DFT results

Si(111), with one H on each top Si atom, then modified (added H: 6.9 per nm²), recoil ejection of SiH3 from the surface, whole SiH₃ group kicked along the outward surface normal, 1 Si–Si bond to the surface, group's Si atom 0.68 Å below the topmost atom, 1.15 nm² cell, 0 K by r2SCAN+rVV10 on r2SCAN geometries (remark: the same calculation in r2SCAN missed its lab check on differences between elements' cohesive energies) -> frozen-fragment dissociation energy for loss of neutral SiH₃ 3.03 eV